According to DFT-r2SCAN, a Va_Mg⁰ center in Mg₂WPd₉ (P4/mmm) (48-atom supercell, elemental reference states) has a formation energy of 3.3 eV. According to PET-OMat-S (machine-learned potential), a neutral Ag vacancy (next to 9 Ag and 5 Ti) in Ti3Ag4 (I4/mmm) (35-atom cell, Ag-rich) has a formation energy of 1.1 eV. According to SCAN+rVV10, a Pt_Si⁰ center (site 1 of 2) in Ti₂Pt₂GeSi (R3m) (48-atom supercell, elemental reference states) (remark: doubtful: it includes the strain energy of another functional's geometry) has a formation energy of 2.6 eV. According to vdW-DF-cx, an Oᵢ⁰ center in Na₂Al₂SSe₃ (C2) (48-atom supercell, elemental reference states) (remark: doubtful: it includes the strain energy of another functional's geometry) has a formation energy of -1.7 eV. At the DFT-r2SCAN level, a La_Sr⁰ center in Sr₃LaFe₄O₁₂ (Im3̄m) (40-atom supercell, elemental reference states) shows a formation energy of -2.3 eV. According to DFT-r2SCAN, a Va_Ca⁰ center (7-fold site) in Ca₃RhZn₃ (P1̄) (28-atom supercell, elemental reference states) has a formation energy of 1.4 eV. At the PET-OMAD-S (machine-learned potential) level, a S_Se⁰ center (next to 3 Hg and 1 Zn) in HgZnSSe (Pm) (32-atom supercell, elemental reference states) shows a formation energy of -0.2 eV. According to DFT-r2SCAN, a Teᵢ⁰ center in Hg₂Zn₅Te₇ (R3m) (42-atom supercell, elemental reference states) has a formation energy of 2.2 eV. At the SevenNet-l3i5 (machine-learned potential) level, a Va_O⁰ center (2-fold site) in LiAlSi₂O₆ (C222) (40-atom supercell, elemental reference states) shows a formation energy of 5.9 eV. At the DFT-HSE06 level, a Va_P⁰ center in Ga₃N₂P (I4̄m2) (30-atom supercell, elemental reference states) (remark: doubtful: it includes the strain energy of another functional's geometry) shows a formation energy of 0.9 eV. According to r2SCAN+SOC, a neutral Ca interstitial in SrCaAuAl (Amm2) (24-atom cell, from the pure elements) (remark: doubtful: it includes the strain energy of another functional's geometry) has a formation energy of 1.7 eV. At the DFT-HSE06 level, a Va_Pt⁰ center (site 3 of 3) in Sr₂Pt₄Al₃Si (C222) (30-atom supercell, elemental reference states) (remark: doubtful: it includes the strain energy of another functional's geometry) shows a formation energy of 3.3 eV. According to DFT-PBEsol, a neutral He interstitial in TaBi6O12 (R-3) (38-atom cell, from the pure elements) (remark: doubtful: the cells may differ in a second way, such as a distortion that only some of them made, so their differences needn't come from the stated change) has a formation energy of 0.4 eV. At the DFT (LDA) level, a Sᵢ⁰ center in Sb₆S₂Te₇ (P1̄) (30-atom supercell, elemental reference states) shows a formation energy of 0.9 eV. At the DFT-r2SCAN level, an Ag_Na⁰ center in NaAgC₂ (P4/mmm) (32-atom supercell, elemental reference states) shows a formation energy of 2.4 eV. At the TPSS level, a Cuᵢ⁰ center in tungsten(VI) oxide (WO₃) (P4̄2₁m) (32-site supercell, μ_W at the W-rich limit) (remark: doubtful: it includes the strain energy of another functional's geometry) shows a formation energy of 1.5 eV. According to DFT-r2SCAN, a Va_Cd⁰ center (next to 4 Te) in PbCd₂STe₂ (P3m1) (24-atom supercell, elemental reference states) has a formation energy of 2.7 eV. At the DFT-HSE06 level, a Va_Y⁰ center in Y₃IrAl₃SnGe (P3) (27-atom supercell, elemental reference states) (remark: doubtful: it includes the strain energy of another functional's geometry) shows a formation energy of 3.2 eV. According to DFT (LDA), a Va_Ga⁰ center (site 2 of 3) in In₅Ga₃Se₄S₄ (P3m1) (48-atom supercell, elemental reference states) (remark: doubtful: it includes the strain energy of another functional's geometry) has a formation energy of 3.2 eV. According to r2SCAN+rVV10, a Va_S⁰ center (site 2 of 4) in ZrWMo₂S₈ (P6̄m2) (36-atom supercell, elemental reference states) has a formation energy of 3.9 eV. At the DFT-HSE06 level, a Cᵢ⁰ center in Mg₃IrZn₈ (Cm) (36-atom supercell, elemental reference states) (remark: doubtful: it includes the strain energy of another functional's geometry) shows a formation energy of 3.4 eV. According to PET-MAD-S 1.6 (machine-learned potential), a Va_Mo⁰ center in Nb₂W₂MoC₅ (P3m1) (40-atom supercell, elemental reference states) has a formation energy of 5.8 eV. At the DFT-HSE06 level, a Va_Cu⁰ center in Ni₂Cu₃Al₃ (P6̄2m) (24-atom supercell, elemental reference states) (remark: doubtful: it includes the strain energy of another functional's geometry) shows a formation energy of 1.1 eV. At the DFT-HSE06 level, a Te_Zn⁰ center (site 7 of 7) in Zn₇S₆Te (R3m) (42-atom supercell, elemental reference states) shows a formation energy of 3.4 eV.